{"compound": "V_O–H complex near the a-Al2O3/a-SiO2 interface", "system": "2.6 Å into the amorphous Al2O3 from interface 1", "method": "HISS", "remark": "one site in one model; a metastable level in HSE06; includes a wider rearrangement of the stack; an unsure charge correction; the same calculation in HSE06 missed its lab check", "transition level above valence band of amorphous Al2O3 (0/-1) [eV]": 5.06}